Calculated properties

B substituting for Si at the metastable form of the coincidence interface of Si-terminated NiSi2(111) with N-terminated TiN(111), one solute atom per 0.88 nm², with TiN strained -2.8% and -2.8% to fit a 7:12 surface-cell match at 10.9° rotation | DFT-r2SCAN (remark: not checked against measurements; an idealized interface, with no sites tried inside the TiN; the clean interface may be only metastable; the solute relaxes over 1 Å off that site) | segregation energy from a substitutional site in bulk NiSi2 (negative if bound) (most stable site): -1.33 eV
manganese substituting for silicon at the Σ5 (310)[001] symmetric tilt grain boundary in fluorite NiSi2, Γ = 1/0.92 atoms/nm² | RPBE (remark: not checked against measurements) | segregation energy from a substitutional site in bulk NiSi2 (negative if bound) (most stable site): -0.03 eV